First-principles data

CAM-B3LYP gives the point defect H_i^0 in Na2SVO4F3 (P-1, No. 2) (44-atom cell) a calculated HOMO-LUMO gap of 2.018 eV, a cell spin magnetic moment of 9 μ_B and a max. atomic spin moment ms of 2.268 μ_B.